Calculations on N on O's site next to interstitial H in monoclinic ZrO2 (P21/c) (charge -1, spin 1/2, on the O site with 3 Zr at a mean 2.09 Å, about C1 symmetry, nucleus: Zr with 7 O at 2.09 to 2.27 Å, 3.3 Å from the atom with the most spin) with DD-PBE0 on HSE06 geometries (remark: hardly checked against measurements for such a metal; this charge is never the stable one; the orbital term is left out, and may be large; the isotropic part lacks core polarization) yield a ⁹¹Zr anisotropic hyperfine coupling constant b (A∥ = a + 2b) of -6.59 MHz.